Calculated properties

Cu3AsS (space group P21/m)
functional: r²SCAN
volume: 17 Å³/atom

GaV2Cl6 (space group C2/m)
functional: r²SCAN+U+rVV10
volume: 22 Å³/atom

Nb4SnB2S (space group P-6m2)
functional: r²SCAN
volume: 15 Å³/atom

RaSrGdBiO6 (space group C2/c)
functional: r²SCAN
volume: 16 Å³/atom

V3O3(PO4)2 (space group P21/c)
functional: r²SCAN+U
volume: 12 Å³/atom

YCu3Te3 (space group Pnnm)
functional: r²SCAN
volume: 24 Å³/atom

K2CdZn2Te4 (space group C2/m)
functional: r²SCAN+rVV10
volume: 31 Å³/atom

FeNi15Al4 (space group P4/mmm)
functional: r²SCAN
volume: 11 Å³/atom

MgCu4Au5 (space group P4/mmm)
functional: r²SCAN
volume: 15 Å³/atom

NiRuIr2 (space group P4/mmm)
functional: r²SCAN
volume: 13 Å³/atom

Sc3GaS2 (space group Immm)
functional: r²SCAN
volume: 19 Å³/atom

SrIrCl6 (space group C2/c)
functional: r²SCAN+rVV10
volume: 24 Å³/atom